Computed values

Within r2SCAN meta-GGA, ZrHf₂Sc₉ [Immm] is found to have a density of states within about 0.4 eV of the Fermi level of 1.500 states/eV per atom. Within HISS, CuGaW2O6 [R3] (+0.8% biaxial strain in the (0001) plane) is found to have a volume of 10.5 Å³ per atom.